Computed values

Ba2CrMoO6 in #225
functional: r2SCAN, from the elastic constants
polycrystalline P-wave velocity VP: 6.76 km s⁻¹
shear-wave speed in the polycrystal: 3.87 km s⁻¹
elastic Debye temperature: 547 K

CuZn2GaTe4 in #121
functional: r2SCAN+rVV10, from the elastic constants
polycrystalline P-wave velocity VP: 3.93 km s⁻¹
shear-wave speed in the polycrystal: 2.13 km s⁻¹
elastic Debye temperature: 233 K

Ba3VO5 in I4/mcm
functional: r2SCAN+U, from the elastic constants
polycrystalline P-wave velocity VP: 4.65 km s⁻¹
shear-wave speed in the polycrystal: 2.47 km s⁻¹
elastic Debye temperature: 314 K

GeAs2Se4 in R-3m
functional: r2SCAN+rVV10, from the elastic constants
polycrystalline P-wave velocity VP: 3.84 km s⁻¹
shear-wave speed in the polycrystal: 2.28 km s⁻¹
elastic Debye temperature: 257 K

MgOsO4 in #65
functional: r2SCAN, from the elastic constants
polycrystalline P-wave velocity VP: 6.31 km s⁻¹
shear-wave speed in the polycrystal: 3.48 km s⁻¹
elastic Debye temperature: 511 K

TiTe7S16 in #166
functional: r2SCAN+D3, from the elastic constants
polycrystalline P-wave velocity VP: 3.74 km s⁻¹
shear-wave speed in the polycrystal: 2.14 km s⁻¹
elastic Debye temperature: 216 K

Zr27AsTe26 in P-6m2
functional: r2SCAN, from the elastic constants
polycrystalline P-wave velocity VP: 4.97 km s⁻¹
shear-wave speed in the polycrystal: 2.90 km s⁻¹
elastic Debye temperature: 324 K

gallium monophosphide
functional: r2SCAN, from the elastic constants
polycrystalline P-wave velocity VP: 6.32 km s⁻¹
shear-wave speed in the polycrystal: 3.75 km s⁻¹
elastic Debye temperature: 450 K
measured: longitudinal speed of sound 6.32 km/s (298 K), transverse speed of sound 3.75 km/s, Debye temperature 460 K (cubic)

La2O in #123
functional: r2SCAN, from the elastic constants
polycrystalline P-wave velocity VP: 4.00 km s⁻¹
shear-wave speed in the polycrystal: 2.03 km s⁻¹
elastic Debye temperature: 237 K

Ti4AgGaC2 in #187
functional: r2SCAN, from the elastic constants
polycrystalline P-wave velocity VP: 6.46 km s⁻¹
shear-wave speed in the polycrystal: 3.66 km s⁻¹
elastic Debye temperature: 496 K

ScTaC2 in #166
functional: r2SCAN+rVV10, from the elastic constants
polycrystalline P-wave velocity VP: 7.51 km s⁻¹
shear-wave speed in the polycrystal: 4.63 km s⁻¹
elastic Debye temperature: 671 K

alpha-thorium dicarbide
functional: r2SCAN, from the elastic constants
polycrystalline P-wave velocity VP: 4.62 km s⁻¹
shear-wave speed in the polycrystal: 2.39 km s⁻¹
elastic Debye temperature: 308 K

CeNiB4 in #139
functional: r2SCAN+rVV10, from the elastic constants
polycrystalline P-wave velocity VP: 7.95 km s⁻¹
shear-wave speed in the polycrystal: 4.92 km s⁻¹
elastic Debye temperature: 743 K

Ag8Bi7MoF32 in #12
functional: r2SCAN, from the elastic constants
polycrystalline P-wave velocity VP: 3.85 km s⁻¹
shear-wave speed in the polycrystal: 1.86 km s⁻¹
elastic Debye temperature: 249 K

MoAl4 in #8
functional: r2SCAN, from the elastic constants
polycrystalline P-wave velocity VP: 7.28 km s⁻¹
shear-wave speed in the polycrystal: 4.34 km s⁻¹
elastic Debye temperature: 567 K

YZrN2 in R-3m
functional: r2SCAN, from the elastic constants
polycrystalline P-wave velocity VP: 8.04 km s⁻¹
shear-wave speed in the polycrystal: 4.88 km s⁻¹
elastic Debye temperature: 679 K

Mg8Sc15AlO32 in #166
functional: r2SCAN, from the elastic constants
polycrystalline P-wave velocity VP: 8.68 km s⁻¹
shear-wave speed in the polycrystal: 4.79 km s⁻¹
elastic Debye temperature: 695 K

calcite-type gallium orthoborate
functional: r2SCAN+rVV10, from the elastic constants
polycrystalline P-wave velocity VP: 8.70 km s⁻¹
shear-wave speed in the polycrystal: 4.89 km s⁻¹
elastic Debye temperature: 785 K

Na2AgSb in #63
functional: r2SCAN, from the elastic constants
polycrystalline P-wave velocity VP: 3.37 km s⁻¹
shear-wave speed in the polycrystal: 1.97 km s⁻¹
elastic Debye temperature: 214 K

La2ZrO5 in #62
functional: r2SCAN+rVV10, from the elastic constants
polycrystalline P-wave velocity VP: 5.82 km s⁻¹
shear-wave speed in the polycrystal: 3.06 km s⁻¹
elastic Debye temperature: 400 K